TiGeO4 (space group No. 65), (010) face, 9.8 Å thick film
functional: GGA-PBEsol
IP: 7.52 eV

HfVO4 (space group No. 7)
functional: PET-OMat-S (machine-learned potential)
lowest ω_opt(Γ) (< 0 if imaginary): 121.1 cm⁻¹

AlGa2F9 (space group No. 164)
functional: GGA-PBEsol
average electron effective mass: 0.47 m_0

TbYNi4 (space group No. 216)
functional: PET-OMat-S (machine-learned potential)
enthalpy of formation: -0.43 eV per atom

SrCaH4 (space group Pmn21), (100) surface, 3.7 Å film
functional: optB88-vdW
IP: 5.15 eV

NiCu3Al4 (space group Pmmm), neutral Cu vacancy (8-fold site), 32-atom cell
functional: GGA-PBEsol
density of electronic states g(E) within roughly 0.4 eV on either side of the Fermi level: 0.217 states/eV per atom

CsRbPdBr3Cl3 (space group No. 5)
functional: DFT-LDA
calculated E_gap: 0.41 eV

WC-type TaC (space group P-6m2)
functional: GGA-PBE
density of electronic states g(E) within roughly 0.4 eV on either side of the Fermi level: 0.741 states/eV per atom

CuAl3 (space group C2/m), (010) surface, 4.2 Å film
functional: r2SCAN meta-GGA
calculated E_gap: 0.00 eV

AlB2-type YB2, Sc_Y, 1 of 8 replaced
functional: r2SCAN meta-GGA
substitutional energy: -0.48 eV

ScAl5N6 (space group No. 146), S_N (site 4 of 4), 1 of 12 replaced
functional: r2SCAN meta-GGA
remark: doubtful: the moment doesn't fit the electron count, so bands are partly filled on this k-mesh
total spin magnetic moment of the cell: 0.846 μB
largest atomic spin magnetic moment: 0.244 μB

PtCu2 (space group I4/mmm), (100) surface, 5.5 Å film
functional: r2SCAN meta-GGA
surface energy σ: 1.83 J/m^2

ordered W0.75Mo0.25S0.5Se1.5 (space group No. 6), neutral V_W (site 1 of 3), cell size N_atoms = 24
functional: GFN1-xTB (tight binding)
calculated gap between the highest occupied and lowest unoccupied levels: 0.000 eV

SiAs2O7 (space group No. 14)
functional: r2SCAN meta-GGA
remark: doubtful: it includes the strain energy of another functional's geometry
enthalpy of formation: -1.58 eV per atom

InGa2Al2As5 (space group I-4m2)
functional: PET-OMAD-S (machine-learned potential)
remark: without LO-TO splitting
highest optical phonon frequency at Γ: 369 cm⁻¹

Co (space group Fm-3m), (111) surface, 16.0 Å film
functional: GGA-PBEsol
density of electronic states g(E) within roughly 0.2 eV on either side of the Fermi level: 0.990 states/eV per atom
spin polarisation near the Fermi level: -69.28 %
largest atomic spin magnetic moment: 1.808 μB